Simulation summary

[r²SCAN] CaNi6As4 (space group P-6m2), Zn substituting for Ni (11-fold site), 1 in 18: electronic density of states near the Fermi level (within about 0.4 eV) = 0.546 states/eV per atom
[vdW-DF2] Ca2 Sn1 Zn1 (space group P4/mmm), neutral vacant tin site, 32-atom supercell: electronic density of states near the Fermi level (within about 0.4 eV) = 0.498 states/eV per atom